B substituted for Si at the (211) twin boundary of C11b-type MoSi2 (Si substitutional site, 2.5 Å off the boundary plane, 1 solute/0.85 nm²) was studied in r²SCAN (remark: not checked against measurements), where its E_seg relative to a substitutional site in bulk MoSi2 (negative if bound) equals 0.01 eV.